Calculated properties

We ran r²SCAN on H_i near the Al<sub>2</sub>O<sub>3</sub>/Al<sub>0.25</sub>Ga<sub>0.75</sub>N(0001) interface (5.0 Å into amorphous Al<sub>2</sub>O<sub>3</sub> from interface 1, Ga face (0001) of Al<sub>0.25</sub>Ga<sub>0.75</sub>N against Al<sub>2</sub>O<sub>3</sub>, bonded to 1 O at charge +1 and to 2 Al at charge -1) (remark: one site in one model; one charge is only metastable; the H stays a proton, with its electrons on the stack's own atoms; the same calculation in HSE06 missed its lab check) and found that its transition level above valence band of Al0.25Ga0.75N (+1/0) is 4.07 eV. When interstitial H near the interface of Si<sub>3</sub>N<sub>4</sub> with Al<sub>0.25</sub>Ga<sub>0.75</sub>N of either polarity (3.6 Å into the Al0.25Ga0.75N from interface 1, the metal face, (0001), of Al0.25Ga0.75N against Si3N4, bonded to 1 N at charge +1, bonded to 1 Al + 2 Ga at charge -1) is calculated with HSE06 (remark: one site in one model; its depth differs with its charge; this method missed its lab check), the transition level above valence band of Al0.25Ga0.75N (+1/-1) is 2.95 eV, the transition level below conduction band of Al0.25Ga0.75N (+1/-1) is 0.77 eV, the transition level above valence band of amorphous Si3N4 (+1/-1) is 2.16 eV and the transition level below conduction band of amorphous Si3N4 (+1/-1) is 2.29 eV. When a Ga dangling bond (backed by three N) with added F near the interface of SiO2 on the polar faces of Al0.25Ga0.75N (in Al<sub>0.25</sub>Ga<sub>0.75</sub>N, 0.5 Å from the metal-polar Al<sub>0.25</sub>Ga<sub>0.75</sub>N(0001)/SiO<sub>2</sub> interface (no. 1)) is calculated with HISS (remark: one site in one model; a lower structure may be missing; the passivant doesn't stay bonded at the defect; the defect moves or rebonds away from this site; the same calculation in HSE06 missed its lab check), the transition level above valence band of Al0.25Ga0.75N (0/-1) is 4.25 eV.